Computed values

DFT-LDA run on diamond-cubic Ge [Fd-3m], (111) surface, 6.6 Å film, hydrogen-capped finished: valence band maximum below the vacuum level = 4.19 eV
DFT (PBEsol) run on HfNBr (hafnium nitride bromide), neutral missing hafnium atom in a sheet, cell size N_atoms = 24 (remark: doubtful: the moment doesn't fit the electron count, so bands are partly filled on this k-mesh) finished: net spin magnetic moment per cell = 2.488 Bohr magnetons, maximum local spin moment = 0.325 Bohr magnetons
EAM (force field) run on PtCoCu4Ni2 [P4/mmm] finished: ΔH_mix relative to PtCoNi6 (P4/mmm) and PtCoCu6 (P4/mmm) = 7.645 meV per atom
DFT (PBEsol) run on tetragonal In2AlP2As [I-4m2] finished: lattice constant a = 4.104 Å, lattice constant c = 17.41 Å, ρ = 4.455 g/cm^3, mean nearest-neighbour (NN) spacing = 2.484 Å, average bond length from Al to its 4 closest atoms = 2.405 Å